Task: estimate the ωB97M-V//ωB97X-D3(BJ) result for gaseous ClOF (name: fluorooxochlorine).
Answer: O 2p weight in the hole orbital created by vertical ionization 62 %, Cl 3p weight in the hole orbital created by vertical ionization 33 % and root-mean-square (RMS) radius of the orbital from which the electron is removed in vertical ionization 1.3 Å